Computed values

Crystal  System  Method  min. Wiberg BO for Mo–O(carboxyl)  Maximum Mo–O(carboxyl) Wiberg bond index (WBI)  Smallest Mo–O Wiberg index among the oxo groups  Highest WBI among the Mo–oxo bonds
aqueous [MoO3(C2O4)]²⁻  distorted trigonal bipyramidal, singlet, ligand bound by 2 carboxyl O; ligand, in any protonation state: oxalate  ωB97M-V/SMD//B3LYP-D4 with no outer waters  0.27  0.39  1.51  1.52